15R-zinc monosulfide, (0001) plane strained biaxially by +1.6%; PBEsol; total (electronic + ionic) dielectric constant: 9.1; vs experiment: unstrained ZnS (β, F-43m): static permittivity 8.3
Rb₂ZnGeS₄ (I-42m, #121); HSE06 (remark: without LO-TO splitting); highest Γ-point phonon frequency: 400 cm^-1
carborundum (P4₂/mnm, #136), -3% strain applied along the [100] axis; PBE0; computed direct band gap: 4.233 eV; vs experiment: unstrained SiC (cubic, F-43m): smallest direct gap 6.0 eV (300 K)
Sc3BSn (Pm-3m); rSCAN; computed energy gap: 0.00 eV
NbZnPt2 (P4/mmm); RPA@r2SCAN; formation enthalpy: -0.40 eV atom⁻¹
SrMg₂PAs (P3m1, #156); TASK; electron effective mass: 0.41 m_0
Rb₂KInI₄ (P2/m, #10); SCAN (remark: doubtful); electron effective mass: 0.55 m_0
La₃ScS₄ (Cmmm, #65), using the La₃YS₄ cell parameters; r²SCAN; electrical resistivity at 300 K: 37.6 micro-ohm cm
Pt₂Co₃ (R-3m, #166); r²SCAN; electronic density of states near the Fermi level (within about 0.2 eV): 0.788 states/eV per atom; DOS spin polarization near EF: -60.47 %; arithmetic mean of the Voigt and Reuss shear moduli: 106.9 GPa; Hill-averaged Young's modulus: 278.4 GPa; elastic stiffness constant C11: 422.2 GPa; elastic stiffness constant C12: 154.9 GPa
SrSb2SnO6 (R3), +1.5% uniaxial strain along [0001]; evGW@r2SCAN; computed direct band gap: 5.295 eV
YLuSbTe (C2/m, #12); r2SCAN+D3(BJ)-ATM; average volume per atom: 28.3 A^3/atom
La₃GeTe₂ (P-3m1, #164); r²SCAN; product of resistivity and electron mean free path along the c direction: 26.32 10⁻¹⁶ Ω m²
ordered In₀.₅Ga₀.₅As (P3m1, #156); PBEsol (remark: without LO-TO splitting); highest Γ-point phonon frequency: 244 cm^-1
CsK₄CuO₂S (P4/mmm, #123), using the RbK₄CuO₂S cell parameters; MACE-MPA-0 (machine-learned potential); lowest zone-center optical phonon frequency (negative if imaginary): 28.81 cm^-1
Ru2PtNi (P4mm); SCAN; formation enthalpy: 0.00 eV atom⁻¹
NbSe₂IBr (P-1, #2); rev-vdW-DF2; average volume per atom: 28.5 A^3/atom